DFT results

Within r²SCAN + T-matrix and Boltzmann transport, Sn on B's site in cubic BAs in F-43m (charge +1, no free-carrier scattering, 1e20 defects/cm³, 300 K, relaxation-time approximation) (remark: this method missed its lab check on dopants that give free carriers) is found to have a phonon frequency at 50% thermal conductivity accumulation of 4.3 THz and a phonon mean free path at 50% cumulative thermal conductivity of 210 nm.